At the HSE06 level, substitutional Sc on the Hf site adjacent to substitutional Lu on the Hf site in monoclinic HfO2 [P21/c, no. 14] (charge -1, spin 1/2, about C1 symmetry, nucleus: Lu with 7 O at 2.14 to 2.33 Å, part of the defect, 2.24 Å from the atom with the most spin) (remark: this charge is never the stable one; the isotropic part lacks core polarization) shows a smallest-magnitude principal ¹⁷⁵Lu hyperfine value of -31.9 MHz, a principal ¹⁷⁵Lu hyperfine value (middle in size) of -34.9 MHz and a principal ¹⁷⁵Lu hyperfine value (largest in size) of -37.3 MHz.